Calculated properties

Crystal, Method, Remark, Result
amorphous W68Nb22Mg10, r2SCAN, a learned potential made the glass, dens. 14.22 g/cm^3; average number of nearest neighbors per atom 12.8; average bond length 2.924 Å; energy of formation ΔE_f 0.403 eV atom⁻¹
"non-crystalline SiO2-GeO2-B2O3 (40.2 mol% GeO2 and 14.9 mol% B2O3, balance SiO2)", r2SCAN+rVV10, a learned potential made the glass, dens. 2.744 g/cm^3; modulus of elasticity 48.4 GPa; mean cationic coordination number ⟨CN⟩ 3.75; average bond length 1.615 Å; energy of formation ΔE_f -2.40 eV atom⁻¹